VNi₂Te₃ (space group P2₁/m) | PET-OMat-S (machine-learned potential) (remark: doubtful: it includes the strain energy of another functional's geometry) | heat of formation -0.31 eV/atom
Ca₂FeO₃Br (space group P4/nmm) | r2SCAN+D3(BJ) (remark: not the ground state) | heat of formation -2.56 eV/atom
Mg₃Au₂Zn₄ (space group C2/m) | PET-MAD-S 1.6 (machine-learned potential) | heat of formation -0.29 eV/atom
YScSi3Ge3 (space group C2/m) | BEEF-vdW (remark: doubtful: it includes the strain energy of another functional's geometry) | heat of formation -0.32 eV/atom
Sc₃In₂AlN₆ (space group Amm2) | PBEsol | heat of formation -1.09 eV/atom
Cu₃AgHg₂Sn₂S₄Se₄ (space group P1) | PBEsol | heat of formation -0.26 eV/atom
Lu4PdAuCu2 (space group Pm) | r2SCAN | heat of formation -0.62 eV/atom
Pb5Ge3O11 (space group P3) | r2SCAN | heat of formation -1.57 eV/atom
Ir₄AgRh₂ (space group Amm2) | BEEF-vdW (remark: doubtful: it includes the strain energy of another functional's geometry) | heat of formation 0.19 eV/atom
SrY₄Se₅ (space group R3̄m) | r2SCAN+rVV10 | heat of formation -2.12 eV/atom
Pd₃Au₃Cu₂ (space group Immm) | vdW-DF3-opt2 (remark: doubtful: it includes the strain energy of another functional's geometry) | heat of formation -0.12 eV/atom
Sc₂I₃ (space group C2/m) | PET-OMat-S+D3(BJ) (machine-learned potential) | heat of formation -1.28 eV/atom